Fe2IrAl3 (110) (space group P4/mmm) (film thickness 6.2 Å) was studied in mBEEF, where its magnetization M equals 0.63 μB/atom.
Within MACE-MPA-0 (machine-learned potential), WCo5 (10-10) (space group P-62m) (film thickness 7.5 Å) is found to have a surface energy γ of 2.92 J m⁻².